DFT results

AlGaTi$_{2}$ (Pmmm), (110) surface, 6.9 Å film by DFT-PBE → average nearest-neighbour interatomic distance 2.768 Å, vertical distance between the film's topmost and bottommost nuclei 4.856 Å, minimum interatomic distance 2.737 Å
VCl$_{3}$ (R$\bar{3}$), nanosheet, 2 layers by PBE+D3(BJ) → average nearest-neighbour interatomic distance 2.369 Å, thickness d from the bottommost to the topmost atom 8.529 Å, average spacing between adjacent layers 5.798 Å
NiCoSi$_{4}$ (P4/mmm), (101) surface, 12.3 Å film by DFT-PBEsol → average nearest-neighbour interatomic distance 2.285 Å, vertical distance between the film's topmost and bottommost nuclei 10.60 Å, minimum interatomic distance 2.253 Å
TiSi, (010) film, about 12 Å thick, with Ta for the outermost Ti by DFT-PBEsol → average nearest-neighbour interatomic distance 2.623 Å, thickness d from the bottommost to the topmost atom 10.47 Å, distance from a substituted site to the nearest host atom in the film 2.623 Å
Zn$_{3}$Sc (P6$_{3}$/mmc), (0001) surface, 6.6 Å film by DFT-PBE → average nearest-neighbour interatomic distance 2.765 Å, vertical distance between the film's topmost and bottommost nuclei 4.524 Å, minimum interatomic distance 2.713 Å
B1 LiCl, (001) surface, 10.3 Å film by DFT-PBE (remark: doubtful) → average nearest-neighbour interatomic distance 2.501 Å
3R-NbSe$_{2}$, nanosheet, 4 layers by PBE+D3(BJ) → average nearest-neighbour interatomic distance 2.595 Å, thickness d from the bottommost to the topmost atom 22.09 Å, average spacing between adjacent layers 6.235 Å
Sn$_{3}$S$_{2}$Te$_{3}$Se, nanosheet by DFT-PBEsol → average nearest-neighbour interatomic distance 2.709 Å, thickness d from the bottommost to the topmost atom 3.605 Å, lattice parameter along the a axis 6.727 Å, lattice constant b 11.64 Å, average distance from Se to its 3 nearest neighbors 2.702 Å, average distance from Te to its 3 nearest neighbors 2.907 Å
Al$_{2}$GaAs$_{3}$ (P3m1), (11$\bar{2}$0) surface, 8.0 Å film by DFT-PBEsol → average nearest-neighbour interatomic distance 2.443 Å, vertical distance between the film's topmost and bottommost nuclei 6.551 Å, minimum interatomic distance 2.429 Å
Al$_{2}$CuMg (Cmcm), (001) surface, 3.5 Å film by DFT-PBEsol → average nearest-neighbour interatomic distance 2.528 Å, vertical distance between the film's topmost and bottommost nuclei 2.668 Å, minimum interatomic distance 2.491 Å
PdRb$_{2}$C$_{2}$ (P$\bar{3}$m1), (11$\bar{2}$0) surface, 8.2 Å film by DFT-PBE → average nearest-neighbour interatomic distance 2.105 Å, vertical distance between the film's topmost and bottommost nuclei 5.433 Å, minimum interatomic distance 1.272 Å
MnFeO2 (I41/amd), (001) surface, 6.7 Å film by DFT-PBE → average nearest-neighbour interatomic distance 2.153 Å, vertical distance between the film's topmost and bottommost nuclei 4.562 Å, minimum interatomic distance 2.126 Å